Simulation summary

At the LAK on r²SCAN geometries level, an O atom (bonded to 1 Ga and 2 Zn; 2.84 Å from the defect) at interstitial H (charge -1; as H on metal; nearest metals Ga at 1.6 Å, Zn at 1.7 Å, Ga at 3.1 Å, Ga at 3.1 Å and Ga at 3.1 Å) in a-InGaZnO4 at a low density of 5.53 g/cm³ (remark: such values missed their lab check; a learned potential made the glass; usually not the lowest form at this charge) shows a ¹⁷O QCC (C_Q) of 4.28 MHz.